Simulation summary

formula	space group	case	theory	remark	electronic density of states near the Fermi level (within about 0.4 eV) [states/eV per atom]
Al6 Ni1 Zn2	P31m	v_Al× (4-fold site), 27-atom cell	DFT (PBEsol)	-	0.378
Cu1 O1	P4₂/mmc	Ge_Cu, 1 in 16	HISS	doubtful: the cells may differ in a second way, such as a distortion that only some of them made, so their differences needn't come from the stated change	0.337